r²SCAN+rVV10 with HSE06 band edges predicts that Zn on Tm's site in CsTmZnTe3 (space group Cmcm) (remark: further charges may be stable; 4f levels left out) has a (0/−1) level relative to the valence band maximum of 0.46 eV and a (0/−1) level's depth below the conduction band minimum of 1.63 eV.
HSE06 gives a Cd2Si2AsP3(11-1) slab (space group #5) (P termination above CdSi, from the bulk band edges) a CBM depth below vacuum of 3.7 eV.
HSE06 gives a Co2BiBP2O10(011) slab (space group #11) (O termination above O, O and P, from the bulk band edges) an ionisation energy of 9.0 eV.
r2SCAN predicts that La on Zr's site next to interstitial H in ZrSiO4 (space group I41/amd) has a (0/−2) level relative to the valence band maximum of 4.10 eV.
r²SCAN with HSE06 band edges predicts that the F_S defect in HgCu2GeSeS3 (space group #8) (Wyckoff position 4b at (0.35, 0.28, 0.22), most favourable chemical potential limit for the defect) has a defect formation energy at mid-gap of 0.91 eV.
r²SCAN with HSE06 band edges predicts that the O_i defect in Ga2SrO4 (space group #4) (growth conditions giving the lowest defect formation energy) has a defect formation energy at the valence band maximum (q = +2) of -0.05 eV, a defect formation energy at the valence band maximum (q = +1) of 0.76 eV, a defect formation energy at the valence band maximum (q = 0) of 2.15 eV, a defect formation energy at the valence band maximum (q = -1) of 4.96 eV and a defect formation energy at the valence band maximum (q = -2) of 7.83 eV.
r²SCAN with HSE06 band edges gives the V_Cu defect in HfCu2Te2Se (space group #12) (4i, frac. coords. 0.29 0 0.58, growth conditions minimizing the defect's E_form) a defect formation energy at mid-gap of -0.03 eV.
r²SCAN+rVV10 predicts that AlSiS (space group #166) has an E_exf of 15.3 meV/Å², an energy per atom required to isolate a layer from the bulk of 30 meV/atom, an IE (monolayer) of 4.79 eV and an electron affinity (EA) of a single layer of 3.55 eV.
HSE06 predicts that a GaInAg2Te2Se2(110) slab (space group #5) (Ag termination above Te, from the bulk band edges) has an ionisation energy of 5.6 eV.
r2SCAN gives a Sn3Cu10(10-10) slab (space group #176) (2 Cu termination above Cu5Sn) a workfunction of 4.7 eV.
r²SCAN with HSE06 band edges predicts that the V_Cu defect in CuBO2 (space group #122) (growth conditions giving the lowest defect formation energy) (remark: further charges may be stable; Its formation energy is below zero at every Fermi level, so either the crystal takes up this defect in bulk, or a competing phase that would limit it isn't listed) has a defect formation energy at mid-gap of -1.47 eV.
r2SCAN gives a pyrochlore Ir2Bi2O7(100) slab (a half-occupied layer of Bi2Ir2 termination above O) a surface energy per unit area of 1.3 J m-2.
r2SCAN predicts that Sc9Te2 (space group Cmc21) has a minimum scandium–tellurium bond distance d_min of 2.94 Å and a shortest Sc–Sc distance of 2.99 Å.
HSE06 gives the (F_O + Na_Mg) complex in B1 MgO a defect magnetic moment μ in the q = 0 state of 0 μB.
r2SCAN gives the (Ti_Zr + V_Zr) complex in monoclinic ZrO2 (space group #14) (remark: the host may rearrange around Ti_Zr–v_Zr(0); the host may rearrange around Ti_Zr–v_Zr(-2); Ti_Zr–v_Zr can rearrange into a lower defect) a (0/−2) level relative to the valence band maximum of 1.21 eV.
r²SCAN+rVV10 with HSE06 band edges predicts that the H_i defect in AcCl3 (space group #176) (growth conditions giving the lowest defect formation energy) has a defect formation energy at the valence band maximum (q = +1) of -1.02 eV, a defect formation energy at the valence band maximum (q = 0) of 3.06 eV and a defect formation energy at the valence band maximum (q = -1) of 6.80 eV.
r2SCAN predicts that the (001) surface of UIrGa5 (space group P4/mmm) (ending in half a plane of Ir over 2 Ga) has a surface energy per unit area of 1.5 J m-2.
r²SCAN+rVV10 gives MgSnAsP (space group I212121) a minimum tin–phosphorus bond distance d_min of 2.53 Å, a minimum magnesium–phosphorus bond distance d_min of 2.54 Å and a minimum tin–arsenic bond distance d_min of 2.60 Å.
r²SCAN with HSE06 band edges predicts that the Sb_Sn defect in SnMgAg2S4 (space group #111) has a number of unpaired electrons in the +1 charge state of 0.00, a number of unpaired electrons in the 0 charge state of 1 and a number of unpaired electrons in the -1 charge state of 0.00.
HSE06 predicts that Ag vacancy in Ag2In2Se3S (space group C2) has a (0/−1) level relative to the valence band maximum of 0.04 eV and a (0/−1) level's depth below the conduction band minimum of 1.12 eV.
r²SCAN+rVV10 predicts that PdTeBr2 (space group #2) has a formation energy per atom of -0.4 eV/atom.
HSE06 gives a Ca4P2Te(110) slab (space group #122) (a half-occupied layer of Ca termination above P, Ca, Te, Ca, P, 2 Ca and P, from the bulk band edges) a CBM depth below vacuum of 1.0 eV.
HSE06 gives the Nb_Ga defect in β-Ga2O3 (Wyckoff 4i, at 0.34 0 0.19 in direct coordinates) (remark: further charges may be stable) a ZPL (h⁺ capture at q = +1) of 2.82 eV, a reorganization energy for hole capture by the q = +1 defect of 1.02 eV, a mean phonon energy of the q → q + 1 hole-capture transition with q = +1 of 75 meV, a lower bound on the electron–phonon coupling strength (Huang–Rhys S) for hole capture at defect charge +1 of 13.6, a classical hole capture barrier from the configuration coordinate diagram (initial charge +1) of 0.79 eV and an Eem (radiative h⁺ capture, initial charge +1) of 1.80 eV.
r²SCAN+rVV10 with HSE06 band edges predicts that the Li_Mg defect in MgCu2SiTe3S (space group #8) has a (0/−1) level relative to the valence band maximum of 0.06 eV and a (0/−1) level's depth below the conduction band minimum of 1.66 eV.
HSE06 gives the (N_S + V_Mo) complex in 2H-MoS2 (remark: N_S–v_Mo can rearrange into a lower defect; shallow levels aren't counted) an upper limit of the stable charge-state range of 0 e.
r2SCAN gives a Heusler GaNi2Sc(100) slab (2 Ni termination above ScGa and, on the other side, ScGa termination above 2 Ni) a γ_avg of 1.96 J m-2 and a mean surface stress (fxx + fyy)/2 (tension positive) of 2.8 N/m.
r2SCAN predicts that a Cr2Ag2GeS6(13-1) slab (space group #12) (3 S termination above Ag2Cr2Ge) has an on-site magnetic moment μ of the outermost Cr atoms of 2.69 μB.
r2SCAN predicts that the (0001) surface of Mg2Rh3Sb2 (space group R3m) (ending in Mg over Rh and Sb) has a workfunction of 3.5 eV.
r²SCAN with HSE06 band edges predicts that the V_Se defect in Cu2SrGeSe4 (space group #40) (Wyckoff position 4b at (0.25, 0.39, 0.26), most favourable chemical potential limit for the defect) (remark: further charges may be stable) has a defect formation energy at the valence band maximum (q = 0) of 1.24 eV.
HSE06 gives the (11-20) surface of Sn3GeTe4 (space group R3m) (ending in half a plane of Sn2Te2 over SnGeTe2, from the bulk band edges) a CBM depth below vacuum of 3.8 eV.
r2SCAN gives a Mg7Sr6H26(51-2) slab (space group #12) (a half-occupied layer of H termination above H, H, a half-occupied layer of H and 2 H) an outward relaxation of surface H atoms relative to the slab center of -0.58 Å.
r2SCAN gives a PtCr3(111) slab (space group #223) (a half-occupied layer of Pt termination above 3 Cr) a surface energy per unit area of 2.1 J m-2.